First-principles data

Within Boltzmann transport at a constant relaxation time (r2SCAN's bands fitted to HSE06's, with spin-orbit coupling), GeSn3 (#81) (temperature: 300, bands: hse06, doping: 20) is found to have a maximum p-type power factor at 300 K (τ = 10 fs) of 9.8 μW/(cm K²), a maximum p-type power factor along the best axis at 300 K (τ = 10 fs) of 12.1 μW/(cm K²) and a ratio of the maximum p-type power factor along the best axis to the worst-axis power factor at the same carrier concentration and 300 K of 2.3.